DFT results

| Formula | Space group | Theory | Site-resolved spin magnetic moment of Pd [μ_B] |
|---|---|---|---|
| Pd | Fm-3m | r2SCANh | 0.51 |